Computed values

[r2SCAN] Y3NiAl3Ge2 (P-62m): electronic DOS in a window of about ±0.2 eV centered on the Fermi energy = 0.472 states/eV per atom